Calculated properties

Formula  Space group  System  Method  Surface energy σ [J m⁻²]
V7NbTi6S26  P-3  (10-10)-oriented surface  r2SCAN meta-GGA  0.41